Computed values

Crystal; Space group; Theory; Remark; Formation energy referenced to the Imm2 phases of NaLaZr2O6 and NaLaHf2O6 [meV atom⁻¹]
NaLaHfZrO6; Cm; PBE; doubtful: it includes the strain energy of another functional's geometry; -0.178